Computed values

compound & case & method & remark & result \\
\hline
an isolated pair of neutral He and Ne atoms & lowest electronic state found, classical scattering by the repulsive part of the potential, by centre-of-mass energy & scalar-relativistic PBE0 & the same calculation in r2SCAN missed its lab check on noble gases' repulsion below 80 eV & momentum-transfer cross section at 100 eV 0.799 Å²; momentum-transfer cross section at 300 eV 0.311 Å²; momentum-transfer cross section at 1000 eV 0.101 Å²; momentum-transfer cross section at 3000 eV 0.0279 Å² \\
Al–Tl pair (neutral atoms, isolated) & lowest electronic state found, classical scattering by the repulsive part of the potential, by centre-of-mass energy & scalar-relativistic MP2 & not checked against measurements & momentum-transfer cross section at 100 eV 4.15 Å²; momentum-transfer cross section at 300 eV 2.56 Å² \\
Y–Sb pair (neutral atoms, isolated) & lowest electronic state found, classical scattering by the repulsive part of the potential, by centre-of-mass energy & scalar-relativistic CCSD(T) & not checked against measurements; less sure, as one determinant describes the pair poorly & momentum-transfer cross section at 100 eV 5.57 Å²; momentum-transfer cross section at 300 eV 3.41 Å²; momentum-transfer cross section at 1000 eV 1.87 Å²; momentum-transfer cross section at 3000 eV 0.994 Å² \\
Ga–Lu pair (neutral atoms, isolated) & lowest electronic state found, classical scattering by the repulsive part of the potential, by centre-of-mass energy & scalar-relativistic PBE0 & not checked against measurements & momentum-transfer cross section at 100 eV 4.47 Å²; momentum-transfer cross section at 300 eV 2.83 Å²; momentum-transfer cross section at 1000 eV 1.61 Å²; momentum-transfer cross section at 3000 eV 0.905 Å² \\
K–Ni pair (neutral atoms, isolated) & lowest electronic state found, classical scattering by the repulsive part of the potential, by centre-of-mass energy & scalar-relativistic LDA & not checked against measurements & momentum-transfer cross section at 100 eV 2.99 Å²; momentum-transfer cross section at 300 eV 1.81 Å²; momentum-transfer cross section at 1000 eV 0.983 Å²; momentum-transfer cross section at 3000 eV 0.479 Å² \\
O–Kr pair (neutral atoms, isolated) & lowest electronic state found, classical scattering by the repulsive part of the potential, by centre-of-mass energy & scalar-relativistic ωB97M-V & not checked against measurements & momentum-transfer cross section at 100 eV 2.59 Å²; momentum-transfer cross section at 300 eV 1.57 Å²; momentum-transfer cross section at 1000 eV 0.742 Å²; momentum-transfer cross section at 3000 eV 0.329 Å² \\
Y–Pt pair (neutral atoms, isolated) & lowest electronic state found, classical scattering by the repulsive part of the potential, by centre-of-mass energy & scalar-relativistic MP2 & not checked against measurements & momentum-transfer cross section at 100 eV 4.93 Å²; momentum-transfer cross section at 300 eV 3.32 Å² \\
Ag–Tl pair (neutral atoms, isolated) & lowest electronic state found, classical scattering by the repulsive part of the potential, by centre-of-mass energy & scalar-relativistic r²SCAN & not checked against measurements & momentum-transfer cross section at 100 eV 5.81 Å²; momentum-transfer cross section at 300 eV 3.80 Å²; momentum-transfer cross section at 1000 eV 2.18 Å²; momentum-transfer cross section at 3000 eV 1.22 Å² \\
an isolated pair of neutral C and In atoms & lowest electronic state found, classical scattering by the repulsive part of the potential, by centre-of-mass energy & scalar-relativistic Hartree-Fock & not checked against measurements & momentum-transfer cross section at 100 eV 2.74 Å²; momentum-transfer cross section at 300 eV 1.55 Å²; momentum-transfer cross section at 1000 eV 0.749 Å²; momentum-transfer cross section at 3000 eV 0.326 Å² \\
Ca–Ir pair (neutral atoms, isolated) & lowest electronic state found, classical scattering by the repulsive part of the potential, by centre-of-mass energy & scalar-relativistic CCSD(T) & not checked against measurements & momentum-transfer cross section at 100 eV 4.13 Å²; momentum-transfer cross section at 300 eV 2.66 Å² \\
Sc–Ni pair (neutral atoms, isolated) & lowest electronic state found, classical scattering by the repulsive part of the potential, by centre-of-mass energy & scalar-relativistic LDA & not checked against measurements & momentum-transfer cross section at 100 eV 2.93 Å²; momentum-transfer cross section at 300 eV 1.82 Å²; momentum-transfer cross section at 1000 eV 0.998 Å²; momentum-transfer cross section at 3000 eV 0.506 Å² \\
an isolated pair of neutral P atoms & lowest electronic state found, classical scattering by the repulsive part of the potential, by centre-of-mass energy & scalar-relativistic LDA & not checked against measurements & momentum-transfer cross section at 100 eV 2.97 Å²; momentum-transfer cross section at 300 eV 1.59 Å²; momentum-transfer cross section at 1000 eV 0.723 Å²; momentum-transfer cross section at 3000 eV 0.296 Å² \\